DFT results

Within HSE06, Si on Hf's site next to W on Hf's site in monoclinic HfO2 in P21/c (charge +1, spin 1/2, about C1 symmetry, nucleus: O with 1 W at 1.91 Å and 2 Hf at 2.23 to 2.28 Å, 1.91 Å from the atom with the most spin) is found to have a principal component of A(¹⁷O) with the smallest absolute value of 4.14 MHz, a ¹⁷O A-tensor eigenvalue of intermediate magnitude of -8.99 MHz, a ¹⁷O principal hyperfine coupling constant (largest in magnitude) of 10.1 MHz and a core-polarization contribution to the ¹⁷O isotropic hyperfine coupling constant of 0.67 MHz.